DFT results

Q: What does r2SCAN meta-GGA give for the point defect V(Ta)^{×} in TiTa2AlC2 (space group P63/mmc) (48-atom supercell)?
A: The DOS within ~0.4 eV of E_F is 0.291 states/eV per atom.

Q: What does HSE06 hybrid DFT give for the point defect V(Ti)^{×} in Ti3In (space group Pm-3m) (32-atom supercell)?
A: The DOS within ~0.4 eV of E_F is 0.876 states/eV per atom.

Q: What does r2SCAN meta-GGA give for the point defect V(Ge)^{×} in SnIn2GeP4 (space group Fmm2) (32-atom supercell)?
A: The DOS within ~0.4 eV of E_F is 0.128 states/eV per atom.

Q: What does GFN1-xTB (tight binding) give for the point defect V(O)^{×} (site 1 of 3) in Ti4CO5 (space group P-1) (30-atom supercell)?
A: The DOS within ~0.4 eV of E_F is 1.397 states/eV per atom.

Task: estimate the r2SCAN meta-GGA result for Pd2Ag5 (space group C2/m).
Answer: DOS within ~0.4 eV of E_F 0.261 states/eV per atom

Q: What does r²SCAN+SOC give for the point defect Ga(Pt) in tetragonal diplatinum silicide (dopant: Ga, 12.5%)?
A: The DOS within ~0.4 eV of E_F is 0.356 states/eV per atom.

Task: estimate the r²SCAN+rVV10 result for LaCoC (space group P21/c).
Answer: DOS within ~0.4 eV of E_F 0.468 states/eV per atom

Task: estimate the r²SCAN+SOC result for the point defect In(Mg) in MgPtCu4 (space group F-43m) (substitution level 1/4).
Answer: DOS within ~0.4 eV of E_F 0.356 states/eV per atom

Q: What does GFN1-xTB (tight binding) give for the point defect B(S) in niobium monosulfide (space group P-3m1) (substitution level 1/18)?
A: The DOS within ~0.4 eV of E_F is 1.666 states/eV per atom.

Q: What does SG4 give for the point defect H(i)^{×} in La2ZnGa2 (space group C2/m) (30-atom supercell)?
A: The DOS within ~0.4 eV of E_F is 0.687 states/eV per atom.

Task: estimate the r²SCAN-L result for Ca5Zn2Sb (space group Fmmm).
Answer: DOS within ~0.4 eV of E_F 0.869 states/eV per atom

Q: What does DFT (PBEsol) give for the point defect V(Ti)^{×} (15-fold site) in Ti3AlC (space group Cmcm) (30-atom supercell)?
A: The DOS within ~0.4 eV of E_F is 0.766 states/eV per atom.

Q: What does r2SCAN meta-GGA give for the point defect Ba(Sr) in Sr2Au3Zn4Sn (space group P-4m2) (dopant: Ba, 12.5%)?
A: The DOS within ~0.4 eV of E_F is 0.423 states/eV per atom.

Q: What does r2SCAN meta-GGA give for the point defect Al(Ga) in RhPtGa4 (space group P4/mmm) (substitution level 1/16)?
A: The DOS within ~0.4 eV of E_F is 0.424 states/eV per atom.

Q: What does HISS give for the point defect Hf(Y) in Mg4LaY (space group F-43m) (substitution level 1/8)?
A: The DOS within ~0.4 eV of E_F is 0.773 states/eV per atom.

Q: What does DFT (PBEsol) give for the point defect Ru(Ir) (site 2 of 2) in Ti5Ir3 (space group P4/mmm) (substitution level 1/12)?
A: The DOS within ~0.4 eV of E_F is 0.704 states/eV per atom.

Task: estimate the r2SCAN meta-GGA result for the point defect V(Ru)^{×} in TaRuCoGa (space group F-43m) (32-atom supercell).
Answer: DOS within ~0.4 eV of E_F 0.380 states/eV per atom, spin polarization near the Fermi level 76.13 %, net spin magnetic moment per cell 6.004 Bohr magnetons and highest spin magnetic moment among all atomic sites 1.138 Bohr magnetons

Q: What does DFT (PBEsol) give for a neutral Si vacancy (3-fold site) in Sc3Cu4Si4 (space group C2/m) (33-atom cell)?
A: The DOS within ~0.4 eV of E_F is 0.368 states/eV per atom.

Q: What does r²SCAN+SOC give for Pt substituting for Ir (11-fold site) in Zr2Ir3In2 (space group R-3m) (16.7% Pt)?
A: The DOS within ~0.4 eV of E_F is 0.341 states/eV per atom.

Q: What does r2SCAN meta-GGA give for the point defect Ga(Si)^{×} in BaCaGa2Si2 (space group P63/mmc) (36-atom supercell)?
A: The DOS within ~0.4 eV of E_F is 0.356 states/eV per atom.

Q: What does r2SCAN meta-GGA give for the point defect Co(Pt) (site 2 of 3) in ZrTi4Pt3Si8 (space group Pm) (substitution level 1/6)?
A: The DOS within ~0.4 eV of E_F is 0.529 states/eV per atom.

Task: estimate the DFT-LDA result for a neutral Sn-on-In antisite in Ni3InSnS2 (space group R-3m) (28-atom cell).
Answer: DOS within ~0.4 eV of E_F 0.529 states/eV per atom

Q: What does r2SCAN meta-GGA give for a neutral Mg-on-Ni antisite (16-fold site) in MgNi3 (space group P-4m2) (24-atom cell)?
A: The DOS within ~0.4 eV of E_F is 0.908 states/eV per atom.

Q: What does BEEF-vdW give for the point defect V(W)^{×} (site 2 of 6) in ZrTaW14 (space group Cmmm) (32-atom supercell)?
A: The DOS within ~0.4 eV of E_F is 0.544 states/eV per atom.

Task: estimate the HSE06 hybrid DFT result for O substituting for N in ScZr4N4 (space group I4/m) (1 in 16).
Answer: DOS within ~0.4 eV of E_F 0.304 states/eV per atom

Task: estimate the r²SCAN+rVV10 result for Ta substituting for Sn in HfSnPt2Se8 (space group P-1) (1 in 4).
Answer: DOS within ~0.4 eV of E_F 0.174 states/eV per atom

Q: What does optPBE-vdW give for Bi substituting for Sb in CuSbAs2 (space group I-42d) (1 in 8)?
A: The DOS within ~0.4 eV of E_F is 0.257 states/eV per atom.

Task: estimate the DFT (PBEsol) result for ZrAuIn2 (space group P4/mmm).
Answer: DOS within ~0.4 eV of E_F 0.415 states/eV per atom

Q: What does r2SCAN meta-GGA give for Ti (space group Im-3m)?
A: The DOS within ~0.4 eV of E_F is 2.179 states/eV per atom.

Q: What does TPSS give for the point defect Ta(Y) in CaYPd4Al2 (space group P-6m2) (substitution level 1/4)?
A: The DOS within ~0.4 eV of E_F is 0.529 states/eV per atom.

Q: What does mBEEF give for a neutral Zn-on-Al antisite in LaPd4ZnAl2 (space group R-3m) (32-atom cell)?
A: The DOS within ~0.4 eV of E_F is 0.440 states/eV per atom.

Task: estimate the SG4 result for a neutral Ni vacancy in Sc2RuNi (space group Fm-3m) (32-atom cell).
Answer: DOS within ~0.4 eV of E_F 0.482 states/eV per atom